At the r²SCAN level, NbMoCr$_{3}$C$_{2}$ in Cm (-2% [001] uniaxial strain) shows a volume per atom of 10.7 Å³/atom.
According to LDA, Cs$_{2}$InCrBr$_{6}$ in Fm$\bar{3}$m (remark: not the ground state) has a conduction-band effective mass of 0.37 m0.
According to r2SCAN+D3(BJ), SbAlCl6 in C2/m (+1% biaxial strain in the (010) plane) has a volume per atom of 29.6 Å³/atom.
At the HSE06 level, CdBeSeTe in R3m shows a calculated band gap of 1.28 eV.